{"compound": "ordered AlSb₀.₅As₀.₅", "space_group": "#115", "system": "As-site O, ordered phase of the alloy", "method": "r²SCAN+rVV10", "Bader charge of the O atom in charge state +1 [e]": -1.79, "Bader charge of the O atom in charge state -1 [e]": -1.82}
{"compound": "unpassivated (101̄0) face of wurtzite ZnO", "system": "ordered monolayer of the thiol C2H6S (R-SH → RS* + H*, R = ethyl, H* on a surface anion), 4.47 molecules per square nanometre, with 3 in the computational cell", "method": "rev-vdW-DF2", "remark": "not checked against measurements", "SAM formation energy per molecule vs the unfunctionalized surface and gas-phase precursor (negative if exothermic) [eV]": -1.88, "reaction energy per unit area relative to the uncoated surface and gas-phase molecules (negative = favorable) [eV/nm²]": -8.4}
{"compound": "non-crystalline Ga-Zn oxide of metal composition Ga:Zn = 5:1", "system": "O atom (of a hydroxyl; neighbours Ga at 1.87 Å (which has 5 O), Ga at 1.94 Å (5 O); H at 0.994 Å; 0.99 Å from the defect) at interstitial H (charge +1; as a hydroxyl; nearest metals Ga at 2.4 Å, Ga at 2.4 Å, Ga at 2.6 Å, Zn at 2.7 Å and Zn at 3.1 Å), convolved with a 1 eV broadening function, energies calibrated on the observed peak of ZnO", "method": "r²SCAN with half a core hole", "remark": "such values missed their lab check; a learned potential made the glass", "rising-edge energy at 0.25 Mb in the O K-edge absorption spectrum [eV]": 534.50, "centre of gravity of the oxygen K-edge X-ray absorption spectrum over 528–548 eV [eV]": 540.95, "position of the 1st of 2 absorption peaks at the O K edge [eV]": 536.4, "O K-edge absorption peak energy (2nd of 2 peaks) [eV]": 541.1}
{"compound": "the reaction TaCp2N* → TaCpN* + (Cp)* on N-terminated ε-TaN(10-11)", "method": "harmonic transition-state theory on RPBE//rev-vdW-DF2", "remark": "an adsorbate's ring lies on the surface, and has nearly left its metal", "log10 of the forward rate constant in s⁻¹ at 200 °C": 11.2, "log10 of the forward rate constant in s⁻¹ at 300 °C": 11.6, "log10 of the forward rate constant in s⁻¹ at 400 °C": 11.8}
{"compound": "IrO2", "space_group": "P42/mnm", "system": "dissolved Re, rich limits set by the pure elements or spontaneous vacancies, ignoring other compounds", "method": "RPBE on r²SCAN geometries", "remark": "the same calculation in r2SCAN missed its lab check; this route is in doubt", "activation energy for Ir-vacancy-mediated diffusion at equilibrium under Ir-rich conditions, referenced to the most stable site [eV]": 5.57, "equilibrium activation energy for diffusion by the Ir vacancy mechanism, relative to its most stable site (O-rich limit) [eV]": 3.74}
{"compound": "polar orthorhombic (Pca21) Hf0.25Zr0.75O2 with Ca on 6.25% of the cation sites and compensating vacancies on 3.12% of the O sites", "system": "stress-free, one quasi-random Zr23Hf7Ca2O62 cell, single domain, axis 1 the long one and 3 along the polarization as counted from fluorite", "method": "r²SCAN+rVV10", "remark": "not checked against measurements", "piezoelectric coefficient d33 [pm/V]": -2.0, "piezoelectric coefficient d31 [pm/V]": -0.4, "piezoelectric coefficient d32 [pm/V]": -3.8, "piezoelectric coefficient d15 [pm/V]": -2.0, "piezoelectric coefficient d24 [pm/V]": 7.5, "thin-film piezoelectric coefficient d33,f along c, substrate-clamped [pm/V]": -3.45}
{"compound": "Si2Cl6 adsorbed on Ni/Si-terminated NiSi(111) precovered with 1.9 Me-amd per nm²", "system": "1.54 nm² cell, Me-amd: N,N'-dimethylacetamidinate", "method": "rev-vdW-DF2", "remark": "this method missed its lab check on clean surfaces; the search may have missed a lower arrangement of the layer; the clean surface's cell may differ in width", "ΔE_ads relative to the clean surface (positive = weaker adsorption) [eV]": -0.13}
{"compound": "amorphous Ta₂O₅ with 4.7 OH groups per square nanometer", "system": "reaction O-H* + O-Zr(C5H5)(NMe2)2* → (O)2Zr(C5H5)(NMe2)* + HNMe2 (later ligand exchange; following O-H* + ZrCp(NMe2)3 → O-Zr(C5H5)(NMe2)2* + HNMe2; the grafted Zr is bonded to one O of the surface; one surface proton has also moved), periodic surface cell, 1.27 nm²", "method": "HSE06-D3(BJ)//r²SCAN+rVV10", "remark": "not checked against measurements; one patch of a glass that a learned potential made; the starting surface has a lower form", "overall reaction energy, products separated [eV]": -0.13, "reaction energy to separated products at the most favorable site found [eV]": -0.43, "energy of reaction to the adsorbed products (desorption not included) [eV]": -1.00, "energy needed to release the adsorbed product into the gas phase [eV]": 0.87}
{"compound": "Si", "system": "complex formed by a substitutional S dopant and a substitutional Au dopant, ground-state configuration in each charge state", "method": "r2SCAN", "lowest principal value of the elastic dipole tensor for q = -1, E_F = E_VBM (positive = expansive) [eV]": 0.6, "P_2 (principal elastic dipole components ordered P_1 ≤ P_2 ≤ P_3, positive = expansive), q = -1, E_F = E_VBM [eV]": 1.5, "highest principal component of the elastic dipole tensor, P_max (charge state -1, Fermi level at the valence band maximum, positive for expansion of the host) [eV]": 1.5}
{"compound": "SiH4 adsorbed on Mo(110) precovered with 1.7 acac per nm²", "system": "1.75 nm² cell, acac: acetylacetonate", "method": "optB88-vdW//rev-vdW-DF2", "remark": "the same calculation in rev-vdW-DF2 missed its lab check on clean surfaces; the layer rearranges into a higher form than its reference, and a lower one may exist; an adsorbed state may be short-lived; it may split as it lands; the search may have missed a lower arrangement of the layer; the clean surface's cell may differ in width", "ΔE_ads relative to the clean surface (positive = weaker adsorption) [eV]": 0.26}
{"compound": "bare Co(0001) surface", "system": "Cl atom (bonded to B, and to Co of the surface; one of 3 alike) of intact adsorbed BCl3, θ = 1.19 nm⁻²", "method": "PBEsol ΔSCF on r²SCAN+rVV10 geometries", "remark": "its lab check passed, but had no case like this; at best metastable, as a reacted form is lower", "Cl 2p3/2 BE (vs. E_F, one-point calibration to experiment) [eV]": 199.17}
{"compound": "non-crystalline Ga-Zn oxide of metal composition Ga:Zn = 1:5", "system": "Zn atom (bonded to 4 O; 3.48 Å from the defect) at interstitial H (charge +1; as a hydroxyl; nearest metals Ga at 2.4 Å, Zn at 2.4 Å, Zn at 2.5 Å, Ga at 2.6 Å and Zn at 2.7 Å)", "method": "HSE06 on r²SCAN geometries", "remark": "such values missed their lab check; a learned potential made the glass; the sign means little, as η is near 1", "⁶⁷Zn quadrupole coupling C_Q (eQV_zz/h) [MHz]": 18.8}
{"compound": "amorphous HfO₂ slab bearing 6.7 OH per square nanometer of surface", "system": "band of the antisymmetric Si-C stretch of CH3 bonded to Si (mixed with the rock of CH3 bonded to Si; 2 modes per cell) at the reacting site after the step O-H* + SiMe3(NMe2) → O-SiMe3* + HNMe2, supercell cross-section 1.2 nm²", "method": "PBEsol", "remark": "not checked against measurements; one small patch, and a learned potential made the glass; the product may have lower forms", "absolute IR intensity A per cell (E-field perpendicular to the surface) [km/mol]": 0.4}
{"compound": "a-SiC:H with 42 at.% H (modeled as Si₄₀C₄₄H₆₀)", "system": "reaction Si-H + CH3OH → Si-OCH3 + H2 of one molecule with one Si-H bond, typical Si–H bond (1.48 Å), Si coordinated by 1 H + 1 C + 2 Si, leaving H bonded to 1 Si", "method": "r²SCAN on r²SCAN+rVV10 geometries", "remark": "not checked against measurements; the glass is a bond-switching model", "insertion energy of the intact molecule from the gas phase to a site beside the bond in the empty glass [eV]": 0.52}
{"compound": "cleavage of SiH₂I₂* into SiH₂I* and I* on CsCl-structured RuSi(110) with Ru/Si termination and 14.4 preadsorbed Si per nm²", "system": "cell cross-section 0.97 nm^2", "method": "optB88-vdW//rev-vdW-DF2", "remark": "the same calculation in rev-vdW-DF2 missed its lab check on clean surfaces' barriers", "energy barrier for the surface reaction from the adsorbed initial state [eV]": 0.69, "transition-state energy relative to the gas-phase reactant [eV]": 0.03}
{"compound": "N dangling bond (backed by two Si and one Ga) near the interface of Si₃N₄ on the polar faces of Al₀.₂₅Ga₀.₇₅N", "system": "1.4 Å into the amorphous Si3N4 from interface 1, the metal face, (0001), of Al0.25Ga0.75N against Si3N4, total charge 0, reaction: N-H + H′2 → N-H′ + HH′", "method": "RPBE", "remark": "one path at one site in one model; not checked against measurements", "ΔE = E_final − E_initial [eV]": 0.00}
{"compound": "CH₃CH₂OH(a) → CH₂CH₂OH(a) + H(a) on Ru(0001) precovered with 1.3 2,4-dimethylpentadienyl/nm²", "system": "1.59 nm² cell, dmpd: 2,4-dimethylpentadienyl", "method": "r²SCAN+rVV10//rev-vdW-DF2", "remark": "not checked against measurements", "reaction energy with each species adsorbed separately [eV]": -0.23}
{"compound": "adsorbate-free hexagonal-phase La₂O₃(0001)", "system": "ordered monolayer of the phosphonic acid C6H7O3P (R-PO(OH)2 → RPO3H* + H*, R = phenyl, H* on a surface anion), 2.99 molecules per square nanometre, with 2 in the computational cell", "method": "rev-vdW-DF2", "remark": "not checked against measurements; protons moved, so the layer isn't quite the equation's product; includes a rearrangement of the surface", "SAM formation energy per molecule vs the unfunctionalized surface and gas-phase precursor (negative if exothermic) [eV]": -3.85, "reaction energy per unit area relative to the uncoated surface and gas-phase molecules (negative = favorable) [eV/nm²]": -11.5}
{"compound": "Al₂O₃ film on (0001)-oriented 4H-SiC", "system": "O atom (bonded to 1 Si at 1.70 Å and 2 Al at 1.90 to 1.96 Å; 2.7 Å from the defect's centre; 0.8 Å into the amorphous Al2O3 from the interface at the Si face (0001) of 4H-SiC) at interstitial H (charge -1; 2.8 Å into the amorphous Al2O3 from the interface at the Si face (0001) of 4H-SiC) in a stack", "method": "PBEsol ΔSCF on HSE06 geometries", "remark": "atoms' shifts narrowly missed their lab check; one small model of the interface; includes a wider rearrangement of the stack; atoms move off their sites", "oxygen 1s binding energy minus its average over the interior of the amorphous Al₂O₃ lacking the defect [eV]": -0.60, "initial-state component of the O 1s binding-energy shift, referenced to the average peak position inside the pristine a-Al₂O₃ [eV]": -0.11, "final-state contribution to the O 1s core-level shift relative to the mean line inside defect-free amorphous Al₂O₃ [eV]": -0.49}
{"compound": "rutile GeO₂", "system": "Ge-site Hg, charge 0, spin 1, about D2h symmetry, nucleus: Ge with 6 O at 1.84 to 1.91 Å, 3.49 Å from the atom with the most spin, mean of 4 alike", "method": "DD-PBE0 on HSE06 geometries", "remark": "the isotropic part lacks core polarization", "⁷³Ge isotropic HF parameter a [MHz]": 1.28, "⁷³Ge anisotropic hf coupling A_aniso (A∥ = A_iso + 2A_aniso) [MHz]": -0.18}
{"compound": "Cl/Si₀.₅Ge₀.₅(100)-(2×1) at a coverage of one Cl on each dimer atom", "system": "etch step (*Ge)SiCl3 + H(g) → *Ge• + SiHCl3(g) (H• breaking the last Si-Ge back bond, from the Si side; once the site has reacted with 2 Cl2), at a site with one Si that starts bonded to Cl at 2.07, Cl at 2.07, Cl at 2.08, Cl at 2.69 and Ge at 2.55 Å, whose 2.55 Å bond breaks, 1.22 nm² cell", "method": "RPBE//r²SCAN+rVV10", "remark": "not checked against measurements; includes the strain of a crowded layer; one random arrangement of the alloy", "adsorption energy E_ads before reaction (negative = exothermic) [eV]": 0.05, "energy of reaction for the most favourable site examined, with reactants and products at infinite separation [eV]": -5.36}
{"compound": "ordered Hf₀.₅Zr₀.₅O₂", "space_group": "#7", "system": "Hf-site Co, polar orthorhombic phase, Hf and Zr in alternate (001) planes, charge +1, spin 1, about C1 symmetry, nucleus: Hf with 7 O at 2.01 to 2.55 Å, 4.09 Å from the atom with the most spin", "method": "HSE06", "remark": "hardly checked against measurements for such a metal; a lower, rearranged state exists; the ground state is unsure; the isotropic part lacks core polarization", "Hf-177 isotropic HFCC [MHz]": -3.22, "¹⁷⁷Hf anisotropic hyperfine parameter b (A∥ = a + 2b) [MHz]": -0.15}
{"compound": "Ga1 N1", "space_group": "#186", "system": "B_Ga at an a-type edge threading dislocation, Burgers vector 1/3⟨11-20⟩, line along [0001], glide plane (1-100), core structure: 8 ring, one defect per 10.4 Å of line", "method": "r2SCAN", "remark": "this method missed its lab check in Si", "binding energy to the dislocation in charge state 0 (positive = attractive) [eV]": 3.69}
{"compound": "(0001) surface of fluorinated α-Al₂O₃, 10.2 F atoms/nm²", "system": "reaction Al* + 3 F* + THF(g) → Al vacancy + AlF3(THF)(g) at a top Al atom (originally bonded to 3 F and 3 O), for a reconstructed variant of the surface, lateral cell area 1.37 nm²", "method": "rev-vdW-DF2//r²SCAN+rVV10", "remark": "not checked against measurements; the surface has many rebuilt forms, and lower ones may exist", "overall reaction energy per removed atom [eV]": 2.48}
{"compound": "α-cristobalite SiO₂(101) slab bearing 4.9 single silanols (≡Si-OH) per square nanometer of surface", "system": "band of the rock of CH3 bonded to Si (the highest in wavenumber of 3 such; 3 modes per cell) at the reacting site before the step O-SiMe3* + BCl3 → O-BCl2* + SiMe3Cl (earlier: SiMe3(NMe2) binds at O-H and loses NMe2 as HNMe2), supercell cross-section 1.6 nm²", "method": "PBEsol", "remark": "not checked against measurements; rough, from few k-points", "IR intensity per cell summed over both in-plane directions [km/mol]": 390}
{"compound": "non-crystalline In-Zn oxide of metal composition In:Zn = 1:2", "system": "O atom (bonded to 2 In and 2 Zn at 1.96 to 2.24 Å), defect-free, melt-quenched sample 5", "method": "HSE06 on r²SCAN geometries", "remark": "such values missed their lab check; a learned potential made the glass", "¹⁷O QCC (C_Q) [MHz]": -1.83}
{"compound": "reaction AlH3(N(CH3)3)* → AlH2(N(CH3)3)* + H* on Al-terminated Al3Ta(110) precovered with 5.7 I per nm²", "system": "cell cross-section 1.4 nm^2", "method": "r²SCAN+rVV10//rev-vdW-DF2", "remark": "the same calculation in rev-vdW-DF2 missed its lab check on clean surfaces' barriers; the layer rearranges into a higher form than its reference, and a lower one may exist; an adsorbed state may be short-lived", "energy barrier for the surface reaction from the adsorbed initial state [eV]": 0.40}
{"compound": "bare Al(111) surface", "system": "intact adsorbed hexafluoroacetylacetone (enol), θ = 0.91 nm⁻²", "method": "r²SCAN on r²SCAN+rVV10 geometries", "work function with the adsorbate present [eV]": 4.47}
{"compound": "HCHO* → CH₂* + O* on Rh(111) precovered with 3.0 PF₃/nm²", "system": "cell cross-section 1.01 nm^2", "method": "r²SCAN+rVV10//rev-vdW-DF2", "remark": "not checked against measurements; the slab's lower magnetic state isn't used", "reaction energy with each species adsorbed separately [eV]": -0.33}
{"compound": "rutile SnO₂", "space_group": "#136", "system": "complex formed by O-site N and O-site N, charge -1, Cs but nearly C2h symmetry, local vibrational mode: the highest of 2, mainly a stretch of Sn-N", "method": "HSE06 at r²SCAN's lattice", "remark": "its lab check passed, but had no case like this", "vibrational frequency in the harmonic approximation [cm⁻¹]": 869}
{"compound": "oxygen vacancy with 2 incorporated hydrogen atoms near the interface of amorphous HfO₂ on amorphous SiO₂", "system": "at a depth of 0.8 Å in amorphous SiO₂ from interface 1", "method": "HISS", "remark": "one site in one model; the same calculation in HSE06 missed its lab check", "(+2/0) charge transition level above the a-HfO₂ VBM [eV]": 3.57}
{"compound": "amorphous multicomponent oxide with In, Ga and Zn cations in a mole ratio of 4:1:1", "system": "O atom (bonded to 3 In at 2.07 to 2.13 Å), defect-free, melt-quenched sample 6", "method": "HSE06 on r²SCAN geometries", "remark": "such values missed their lab check; a learned potential made the glass", "¹⁷O QCC (C_Q) [MHz]": 5.21}